Computed values

formula; space group; case; measured; theory; remark; calculated bandgap [eV]
GeSi2; C2/m, monoclinic; -; -; HSE06 hybrid DFT; -; 1.11
SrZn2Bi2; P-3m1, trigonal; -; -; HSE12s; -; 0.00
HfZr2; P6/mmm, hexagonal; ε_biax = -1.5% in the (0001) plane, all other strains zero; unstrained HfZr2 (phase not stated): band gap = 0 eV (a metal, no gap); HSE06 hybrid DFT; -; 0.00
Ti4TaV3Mn2; Amm2, orthorhombic; +3% strain along [100], no Poisson relaxation; -; r²SCAN+SOC; -; 0.00
Sc2S; P6_3mc, hexagonal; -; -; DFT-LDA; -; 0.00
SnSi3; C2/m, monoclinic; -; -; r²SCAN0; -; 1.35
Cu2InGaS4; I-4; -; -; HSE06 hybrid DFT; -; 1.71
RbBrF; I4/mmm; -; -; DSH; -; 5.89
W2Al2S5O3; P1, triclinic; -; -; HSE06 hybrid DFT; doubtful; 0.67
Ca2Os2Si2C; C2/m, monoclinic; -; -; DFT-LDA; -; 0.00
SrY2F8; C2/m, monoclinic; under uniaxial strain of -1% in the [001] direction; -; HSE06 hybrid DFT; -; 9.41
Sr2Pd3Ge; R-3m, rhombohedral; -; -; vdW-DF-cx; -; 0.00